First-principles data

Calculations on oxygen vacancy (V_O) in the vicinity of the GeO2/Ge(001) interface (d = 2.5 Å from interface 2 into a-GeO2, local coordination 2 × Ge) with HSE06 hybrid DFT (remark: one site in one model; one charge is only metastable; not converged with the cell's size; this method missed its lab check) yield an ε(+2/+1) − E_VBM, Ge of -0.86 eV, a trap depth below the Ge conduction band, +2/+1 transition of 1.53 eV, a thermodynamic charge-state transition energy (+2/+1) measured from the valence band top of amorphous GeO2 of 2.38 eV, an Ec − E(+2/+1), amorphous GeO2 of 2.81 eV, an ε(+1/0) − E_VBM, Ge of -0.67 eV and a trap depth below the Ge conduction band, +1/0 transition of 1.34 eV. Calculations on a Ge dangling bond (backed by two Ge and one O) near the interface of Al2O3 on Ge(001) (0.8 Å into the Ge from interface 1, the upper (001) face of Ge against Al2O3) with HISS (remark: one site in one model; one charge is only metastable; the same calculation in HSE06 failed its lab check on Si and SiC) yield an ε(+1/0) − E_VBM, Ge of -0.29 eV.